Computed values

HSE06 on r2SCAN+rVV10 geometries run on 5-layer stack of WS2 in AbA BcB CaC AbA CaC stacking, site order: bottom to top, uppercase = anion (remark: not checked against measurements) finished: valence band maximum relative to the vacuum above (at Γ) = -5.518 eV, share of the valence band maximum on layer 1 from the bottom = 2 %, share of the valence band maximum on layer 2 from the bottom = 14 %, share of the valence band maximum on layer 3 from the bottom = 36 %, share of the valence band maximum on layer 4 from the bottom = 38 %, share of the valence band maximum on layer 5 from the bottom = 9 %
r2SCAN ΔSCF run on antiferrodistortive SrTiO₃, substitutional tungsten impurity at the titanium site, charge +2, atom: O with 1 W at 1.91 Å, 1 Ti at 2.08 Å and 4 Sr at 2.72 to 2.92 Å, 1.9 Å from the defect (remark: such values missed their lab check) finished: core-level O 1s binding-energy shift (relative to the same site in the perfect crystal) = 0.69 eV, core-level O 1s binding-energy shift (relative to the mean over O's sites in the perfect crystal) = 0.69 eV, initial-state part of the O 1s shift (relative to the same site in the perfect crystal) = 0.65 eV, final-state (screening) part of the O 1s shift (relative to the same site in the perfect crystal) = 0.04 eV
r2SCAN+rVV10 run on single Hf atom on freestanding pristine monolayer 1H-WSe₂ (remark: not checked against measurements; a trap on the path costs more to leave; the highest hop lies on one face, not in the crossing; assumes that the spin changes freely) finished: barrier to pass through the sheet from where it lands = 0.42 eV
PBEsol on r2SCAN+rVV10 geometries run on F(O) substitutional point defect at the 180° domain wall with (010) wall plane in FE orthorhombic Pca2_1 HfO₂, 3-coordinate O site, defect at (0.25, 0.75, 0.25) of the nonpolar prototype cell, charge state +1, one per 53 Å² of a Pbca-type wall that reverses the tetragonal pattern, keeps polar-layer registry and moves with O crossing the cation plane (remark: not checked against measurements) finished: barrier for the same area of wall without the defect = 0.806 eV